DFT results

According to rev-vdW-DF2, SiH2SiH2* → 2 SiH2* on the Si-terminated PtSi(011) surface (b < a < c) (remark: this method missed its lab check) has an activation energy from the adsorbed reactant of 1.03 eV.

According to rev-vdW-DF2, the elementary step CH3C(CH)CHC(CH3)CH2O* + * → CH3C(C)CHC(CH3)CH2O* + H* on Ru(0001) (remark: this method missed its lab check) has an activation energy from the adsorbed reactant of 0.22 eV.

According to RPBE//rev-vdW-DF2, the elementary step RhH(PF3)3* + * → Rh(PF3)3* + H* on Rh(111) has an activation energy from the adsorbed reactant of 0.00 eV.

At the RPBE//rev-vdW-DF2 level, the reaction TaCp(CO)* → Ta(Cp)* + CO* on Al-terminated Al3Ta(110) (remark: a much lower path may exist; an earlier saddle may be higher) shows an activation energy from the adsorbed reactant of 1.67 eV.

At the rev-vdW-DF2 level, SiClN(CH3)2* decomposition to N(CH3)2* + SiCl* on an Si-terminated IrSi(011) slab with axes labelled so that b < a < c (remark: this method missed its lab check) shows an activation energy from the adsorbed reactant of 0.74 eV.

At the RPBE//rev-vdW-DF2 level, the bond scission of adsorbed Nb(CH2)(CH3)2Cl2 that gives Nb(CH3)2Cl2* and CH2* on the Si-terminated (10-12) surface of NbSi2 (remark: a bond is so stretched that an adsorbate may be little more than its pieces; the barrier may be far too high, as the path may not begin at the reactant's lowest pose) shows an activation energy from the adsorbed reactant of 1.41 eV.

According to r²SCAN+rVV10//rev-vdW-DF2, dissociation of adsorbed SiFI into SiI* and F* on Si-terminated CoSi2(111) (remark: the same calculation in rev-vdW-DF2 missed its lab check) has an activation energy from the adsorbed reactant of 0.94 eV.

At the rev-vdW-DF2 level, the elementary step NHN* + * → NH* + N* on Ir(111) (remark: this method missed its lab check) shows an activation energy from the adsorbed reactant of 1.20 eV.

At the RPBE//rev-vdW-DF2 level, the reaction ScBr* → Sc* + Br* on Al/Sc-terminated Al3Sc(111) precovered with 12.1 N per nm² (1.16 nm² of surface per periodic cell) (remark: the surface itself rearranges; the layer rearranges into a higher form than its reference, and a lower one may exist; the layer has a lower arrangement that the search missed; the barrier may be too high, as the path starts above the reactants' lowest state; the saddle has no imaginary mode on a rigid slab; may include a further rebuilding of the surface) shows an activation energy from the adsorbed reactant of 1.13 eV.

At the rev-vdW-DF2 level, Mo(C2H4)F5* dissociation into MoF5* and C2H4* on Mo(110) (remark: this method missed its lab check) shows an activation energy from the adsorbed reactant of 0.07 eV.

At the rev-vdW-DF2 level, the reaction SiHCl2* → SiHCl* + Cl* on Si-terminated ZrSi2(021) (axes c < a < b) (remark: this method missed its lab check) shows an activation energy from the adsorbed reactant of 0.34 eV.

At the rev-vdW-DF2 level, the reaction Ta(N(CH3)2)(NH)* → Ta(N(CH3)2)N* + H* on N-terminated ε-TaN(10-11) (remark: this method missed its lab check) shows an activation energy from the adsorbed reactant of 0.70 eV.

At the RPBE//rev-vdW-DF2 level, the reaction SiHI3* → SiI3* + H* on Si-terminated Mo3Si(110) (remark: it probably has a faster way to split; only an estimate, as no saddle converged) shows an activation energy from the adsorbed reactant of 0.92 eV and a TS energy vs. gas-phase reactant of 0.21 eV.

According to RPBE//rev-vdW-DF2, the reaction Al(CH3CH(CH2)CH3)* → Al* + CH3CH(CH2)CH3* on Al/Ni-terminated NiAl(110) (remark: the saddle has no imaginary mode on a rigid slab) has an activation energy from the adsorbed reactant of 1.90 eV.

At the optB88-vdW//rev-vdW-DF2 level, MoBr4(ad) → MoBr3(ad) + Br(ad) on β-Mo2N(001) (Mo/N-terminated) (remark: the same calculation in rev-vdW-DF2 missed its lab check; it probably has a faster way to split; a reactant or product has no intact minimum) shows an activation energy from the adsorbed reactant of 0.57 eV and a TS energy vs. gas-phase reactant of -5.63 eV.

According to optB88-vdW//rev-vdW-DF2, SiH2N(CH3)2_ads → SiHN(CH3)2_ads + H_ads on silicon-terminated TiSi2(111) with the C54 structure (remark: the same calculation in rev-vdW-DF2 missed its lab check) has an activation energy from the adsorbed reactant of 0.79 eV.

According to r²SCAN+rVV10//rev-vdW-DF2, Cl loss from MoO2Cl2* to give MoO2Cl* and Cl* on the Si-terminated (10-11) facet of hexagonal-phase MoSi2 (remark: the same calculation in rev-vdW-DF2 missed its lab check) has an activation energy from the adsorbed reactant of 0.15 eV and a TS energy vs. gas-phase reactant of -3.65 eV.

At the optB88-vdW//rev-vdW-DF2 level, the elementary step CH3N* + * → CH3* + N* on W(110) (remark: the same calculation in rev-vdW-DF2 missed its lab check) shows an activation energy from the adsorbed reactant of 1.60 eV.

At the rev-vdW-DF2 level, the surface reaction SiCl2N(CH3)2* → SiClN(CH3)2* + Cl* on the Ni-terminated δ-Ni2Si(100) surface (axes b < a < c) (remark: this method missed its lab check) shows an activation energy from the adsorbed reactant of 0.20 eV.

According to rev-vdW-DF2, the conversion of surface-bound cyclopentadienyl into surface-bound cyclo[CCHCHCHCH] and an adsorbed hydrogen atom on the Al/Ir-terminated (110) face of IrAl (remark: this method missed its lab check) has an activation energy from the adsorbed reactant of 0.91 eV.

According to r²SCAN+rVV10//rev-vdW-DF2, the reaction AlCpCl2* → AlCl2* + (Cp)* on Al-terminated Al3Ti(110) (remark: the same calculation in rev-vdW-DF2 missed its lab check; the saddle has no imaginary mode on a rigid slab) has an activation energy from the adsorbed reactant of 0.59 eV and a TS energy vs. gas-phase reactant of -1.54 eV.

At the rev-vdW-DF2 level, the reaction Ru(acac)(CO)* → Ru(CO)* + acac* on Al-terminated RuAl(100) (acac: acetylacetonate) (remark: this method missed its lab check; the top lies below the separated reactants or products) shows an activation energy from the adsorbed reactant of 0.33 eV.

According to optB88-vdW//rev-vdW-DF2, the reaction CH2CHO* → CHCHO* + H* on Cu(111) (remark: the same calculation in rev-vdW-DF2 missed its lab check) has an activation energy from the adsorbed reactant of 1.20 eV.

At the RPBE//rev-vdW-DF2 level, AlH2* → AlH* + H* on the Al-terminated θ-CuAl2(001) surface (remark: the saddle is mainly another motion than the bond's breaking) shows an activation energy from the adsorbed reactant of 0.47 eV.